Compound; Space group; Method; Enthalpy of formation [eV per atom]
Na2ZnTe2; P21/c, monoclinic; LDA; -0.68
ZrCrN2; P4/mmm, tetragonal; GGA-PBEsol; -1.18